Formula; Functional; Remark; Result
gas-phase reaction Y(NHtBu)3 → Y(NH2)(NHtBu)2 + Me2C=CH2; CCSD(T)//PBE0-D3(BJ); not checked against measurements; ΔH_rxn at 298 K 67.0 kJ mol⁻¹
gas-phase reaction ScMe3 + H2O → ScMe2(OH) + CH4; r²SCAN-D4//PBE0-D3(BJ); not checked against measurements; ΔH_rxn at 298 K -198.9 kJ mol⁻¹
gas-phase reaction SiCl3CH3 → CH3 + SiCl3; PBE0-D3(BJ); not checked against measurements; "ΔrH(298 K) 379.8 kJ mol⁻¹; ΔrS(298 K, 1 bar) 165 J/(mol K)"
gas-phase reaction InH2F → InH + HF; ωB97M-V//PBE0-D3(BJ) in PySCF; not checked against measurements; ΔH_rxn at 298 K 79.0 kJ mol⁻¹